Calculated properties

crystal; symmetry; system; method; ionization energy [eV]
Cd5S3Se2; R3m; (11-20) surface, 6.4 Å film; PBE+D3(BJ); 5.68